| Compound | Space group | Theory | Saturation magnetic polarisation Js [T] | Spin polarisation P(EF) [%] |
|---|---|---|---|---|
| Y2Fe5B4 | Fmmm | r2SCAN meta-GGA | 0.45 | -12 |